When the reaction SiH3Cl* → SiH2Cl* + H* on Si-terminated Mo3Si(110) precovered with 7.4 Br per nm² (1.35 nm² cell) is calculated with rev-vdW-DF2 (remark: this method missed its lab check on clean surfaces' barriers; the layer rearranges into a higher form than its reference, and a lower one may exist; it binds differently on the clean surface), the transition-state energy relative to that on the clean surface, both referenced to the gas phase is 2.00 eV.